With PBEsol, we obtain for Al2CoPt3Pd3 (space group Cm, monoclinic) a near-Fermi-level density of states (DOS, window half-width ≈ 0.4 eV) of 0.770 states/eV per atom, a spin polarization near E_F of -43.38 %, a maximum spin magnetic moment on a single atom of 1.620 μ_B and an alloy formation enthalpy from the Fmmm parent compounds Pd6CoAl2 and Pt6CoAl2 of -9.112 meV atom⁻¹.

With SG4, we obtain for arsenic substituting for germanium (AsGe) (site 3 of 3) in ordered SrSi0.25Ge0.75 (space group Pmm2, orthorhombic) (on 1 of 12 sublattice sites) a near-Fermi-level density of states (DOS, window half-width ≈ 0.4 eV) of 0.461 states/eV per atom.

Calculations on Cd substituting for Bi in Ca4Bi2Sb (space group I-42d) (1 in 8) with r²SCAN+D3(BJ) yield a near-Fermi-level density of states (DOS, window half-width ≈ 0.4 eV) of 0.382 states/eV per atom.

Calculations on La substituting for Sr in Sr2Zn4AlSn3 (space group P-4m2) (1 in 8) with SG4 (remark: doubtful) yield a near-Fermi-level density of states (DOS, window half-width ≈ 0.4 eV) of 0.248 states/eV per atom.

Calculations on osmium substituting for iron (OsFe) in Ir6FeRu (space group P4/mmm, tetragonal) (on 1 of 4 sublattice sites) with OFR2 yield a near-Fermi-level density of states (DOS, window half-width ≈ 0.4 eV) of 0.930 states/eV per atom, a spin polarization near E_F of 3.94 %, a M_tot per cell of 3.038 μ_B and a maximum spin magnetic moment on a single atom of 2.950 μ_B.

With r²SCAN+SOC, we obtain for a neutral barium-on-yttrium antisite (BaY) in Zn2YBaGe2 (space group P6_3/mmc, hexagonal) (36-atom supercell) a near-Fermi-level density of states (DOS, window half-width ≈ 0.4 eV) of 0.473 states/eV per atom.

With HSE06, we obtain for InGa3Se4 (space group Pm-3m) a near-Fermi-level density of states (DOS, window half-width ≈ 0.4 eV) of 0.341 states/eV per atom and a Γ-point frequency of the computational cell's topmost phonon branch of 166.3 cm-1.

Calculations on AuIr2Si2 (space group I4/mmm, tetragonal) with HISS yield a near-Fermi-level density of states (DOS, window half-width ≈ 0.4 eV) of 0.135 states/eV per atom.

Calculations on BiSc2 (space group P4/nmm, tetragonal) with r²SCAN yield a near-Fermi-level density of states (DOS, window half-width ≈ 0.4 eV) of 0.840 states/eV per atom.

Calculations on phosphorus substituting for germanium (PGe) (site 5 of 5) in ordered Ge2.5Si1.5C3 (space group Cm, monoclinic) (on 1 of 20 sublattice sites) with HISS (remark: doubtful: the cell isn't fully relaxed) yield a near-Fermi-level density of states (DOS, window half-width ≈ 0.4 eV) of 0.096 states/eV per atom.

Calculations on PtPdNi3 (space group C2/m) with PBEsol yield a near-Fermi-level density of states (DOS, window half-width ≈ 0.4 eV) of 1.480 states/eV per atom, a spin polarization near E_F of -52.83 % and a maximum spin magnetic moment on a single atom of 0.801 μ_B.

Calculations on a neutral aluminum-on-zinc antisite (AlZn) in Al2ZnW (space group I-4m2, tetragonal) (36-atom supercell) with PBEsol yield a near-Fermi-level density of states (DOS, window half-width ≈ 0.4 eV) of 0.189 states/eV per atom.

With r²SCAN, we obtain for Ni9Pt2Mn (space group P-3m1, trigonal) a near-Fermi-level density of states (DOS, window half-width ≈ 0.4 eV) of 0.850 states/eV per atom, a spin polarization near E_F of -59.13 % and a maximum spin magnetic moment on a single atom of 3.739 μ_B.

With rev-vdW-DF2, we obtain for Sb substituting for Sn (next to 2 S and 4 Se) in HfSnSSe3 (space group P2/m) (1 in 4) a near-Fermi-level density of states (DOS, window half-width ≈ 0.4 eV) of 0.301 states/eV per atom.

With PBEsol, we obtain for ordered Pt2Ge0.2Si0.8 (space group C2/m, monoclinic) a near-Fermi-level density of states (DOS, window half-width ≈ 0.4 eV) of 0.263 states/eV per atom, a VRH shear modulus G of 73.52 GPa, a VRH-averaged elastic modulus E of 198.9 GPa and a Poisson's ratio (Voigt–Reuss–Hill average) of 0.353.

With HSE06, we obtain for Al2Ni5Ge (space group C2/m, monoclinic) a near-Fermi-level density of states (DOS, window half-width ≈ 0.4 eV) of 0.336 states/eV per atom.

Calculations on Ti2ZrN3 (space group C2/m, monoclinic) with r²SCAN yield a near-Fermi-level density of states (DOS, window half-width ≈ 0.4 eV) of 0.400 states/eV per atom.

With MVS, we obtain for a neutral selenium vacancy defect (VSe) (site 2 of 5) in W3TaSe5Te3 (space group P3m1, trigonal) (48-atom supercell) (remark: doubtful: the cells may differ in a second way, such as a distortion that only some of them made, so their differences needn't come from the stated change) a near-Fermi-level density of states (DOS, window half-width ≈ 0.4 eV) of 0.219 states/eV per atom.

With PBEsol+SOC, we obtain for manganese substituting for chromium (MnCr) in TaCrC2 (space group R-3m, rhombohedral) (14.3% Mn-doped) a near-Fermi-level density of states (DOS, window half-width ≈ 0.4 eV) of 0.553 states/eV per atom, a M_tot per cell of 11.04 μ_B, a maximum spin magnetic moment on a single atom of 2.064 μ_B and a magnitude of the largest atomic orbital magnetic moment of 0.020 μ_B.

Calculations on Fe4Co3Ni3 (space group Pm) with PBEsol (remark: doubtful) yield a near-Fermi-level density of states (DOS, window half-width ≈ 0.4 eV) of 1.170 states/eV per atom, a spin polarization near E_F of -6.09 % and a maximum spin magnetic moment on a single atom of 2.230 μ_B.

Calculations on Y2RuIr3Ga4 (space group P-4m2) with HSE06 yield a near-Fermi-level density of states (DOS, window half-width ≈ 0.4 eV) of 0.369 states/eV per atom.

Calculations on cadmium substituting for titanium (CdTi) in Ti2CaO4 (space group Cmcm, orthorhombic) (on 1 of 12 sublattice sites) with HSE06 (remark: doubtful: the cell isn't fully relaxed) yield a near-Fermi-level density of states (DOS, window half-width ≈ 0.4 eV) of 0.047 states/eV per atom.

Calculations on oxygen substituting for phosphorus (OP) (site 2 of 6) in Mo3WP6As2 (space group Cm, monoclinic) (on 1 of 18 sublattice sites) with AM05+U yield a near-Fermi-level density of states (DOS, window half-width ≈ 0.4 eV) of 0.201 states/eV per atom.

With HSEsol, we obtain for FeSi2 (space group P4/mmm, tetragonal) a near-Fermi-level density of states (DOS, window half-width ≈ 0.4 eV) of 0.265 states/eV per atom.

With vdW-DF2, we obtain for lutetium substituting for calcium (LuCa) in TiCaSb2 (space group R3m, rhombohedral) (on 1 of 7 sublattice sites) a near-Fermi-level density of states (DOS, window half-width ≈ 0.4 eV) of 0.612 states/eV per atom.

With HSE12s, we obtain for a neutral interstitial carbon atom (C_i) in Mo8W (space group I4/mmm, tetragonal) (27-atom supercell) a near-Fermi-level density of states (DOS, window half-width ≈ 0.4 eV) of 0.494 states/eV per atom.

Calculations on GaRhY (space group Pnma, orthorhombic) with MVS yield a near-Fermi-level density of states (DOS, window half-width ≈ 0.4 eV) of 0.558 states/eV per atom.

Calculations on antimony substituting for tin (SbSn) in a sheet of Sn2NbS6 (on 1 of 8 sublattice sites) with WC yield a near-Fermi-level density of states (DOS, window half-width ≈ 0.4 eV) of 0.211 states/eV per atom.

With SCAN+rVV10, we obtain for Mn3Si2 (space group R-3m, rhombohedral) a near-Fermi-level density of states (DOS, window half-width ≈ 0.4 eV) of 0.599 states/eV per atom, a spin polarization near E_F of -43.04 % and a maximum spin magnetic moment on a single atom of 2.675 μ_B.

With LDA, we obtain for bismuth substituting for tantalum (BiTa) in WTaSSe3 (space group P-6m2, hexagonal) (on 1 of 6 sublattice sites) a near-Fermi-level density of states (DOS, window half-width ≈ 0.4 eV) of 0.326 states/eV per atom.

With HSE06, we obtain for CoFe5MnGe (space group Pm, monoclinic) a near-Fermi-level density of states (DOS, window half-width ≈ 0.4 eV) of 0.319 states/eV per atom, a spin polarization near E_F of -27.01 % and a maximum spin magnetic moment on a single atom of 3.739 μ_B.

With r²SCAN, we obtain for a neutral aluminum vacancy defect (VAl) (site 2 of 2) in Al2AgTi (space group I-4m2, tetragonal) (36-atom supercell) a near-Fermi-level density of states (DOS, window half-width ≈ 0.4 eV) of 0.755 states/eV per atom.